Computed values

* monoclinic PSF3 (space group P21/c): r2SCAN+rVV10 conduction-band density-of-states effective mass 0.58 m_0, conduction-band effective DOS at 300 K 1.1e+19 cm⁻³, energy offset of the second conduction band from the first 0.63 eV, effective hole mass 7.6 m_0, density of states effective mass of holes 13 m_0, effective density of states at the valence band edge at 300 K 1.2e+21 cm⁻³
* monoclinic LiSr2B5O10 (space group P21/m): r2SCAN meta-GGA energy above the hull (EAH) 3 meV per atom, cohesive energy 6.43 eV atom⁻¹, density 3.42 g/cm3
* monoclinic YAlGeO5 (space group C2/c): r2SCAN meta-GGA effective mass of electrons 0.46 m_0
* CaCu2F6 (space group C2/m): HSE06 hybrid DFT computed electronic band gap 4.98 eV
* triclinic Mo2Ni5Ir2 (space group P-1): r2SCAN meta-GGA electronic density of states at the Fermi level N(EF) 0.85 per eV per atom
* tetragonal MnFeI4 (space group P-42c): r2SCAN+U+rVV10 average Bader volume of Mn 16.5 Å³, average Bader volume of Fe 15.9 Å³, average Bader volume of I 48.9 Å³
* tetragonal CaCeBi (space group I4/mmm): r2SCAN+rVV10 dNN(Ce–Ce) 3.24 Å, minimum calcium–bismuth bond distance d_min 3.25 Å
* TmRu2Ge2 (space group I4/mmm): r2SCAN meta-GGA bulk modulus 154 GPa